DFT results

Task: estimate the DFT-r2SCAN result for Cu₇CdS₅Se₃ in P3m1.
Answer: mean atomic volume 19 Å3/atom